Simulation summary

Within rev-vdW-DF2, cleavage of fluorine from surface-bound TaF5, with TaF4 and F both staying adsorbed, on Al3Ta(110) terminated by aluminum is found to have a tantalum-fluorine distance in the activated complex (bond being broken) of 2.45 Å, a magnitude of the TS imaginary frequency with the slab atoms held fixed of 73 cm^-1, a total net Bader charge of the adsorbed species in the TS geometry of -2.33 e and a zero-point energy correction to the forward activation energy of -0.02 eV.
Within rev-vdW-DF2, the surface reaction Ta(NH2)(HF)* → Ta(NH2)* + HF* on the N termination of ε-phase TaN(10-11) (remark: freeing the products takes more than this barrier; a reactant or product has no intact minimum) is found to have a tantalum-fluorine distance in the activated complex (bond being broken) of 3.46 Å, a magnitude of the TS imaginary frequency with the slab atoms held fixed of 60 cm^-1, a total net Bader charge of the adsorbed species in the TS geometry of 0.55 e and a zero-point energy correction to the forward activation energy of 0.00 eV.